compound	symmetry	method	DOS near EF (about ±0.4 eV) [states/eV per atom]	spin polarisation near the Fermi level [%]	highest spin magnetic moment among all atomic sites [μB]
Li2Cd2Ti	P4/m	GAM	0.790	38.16	1.622